the Cu3HfTa3O12 (3-2-12) surface (#148) was studied in r2SCAN (remark: perhaps lowered by a distortion), where its surface energy γ equals 0.28 J/m2.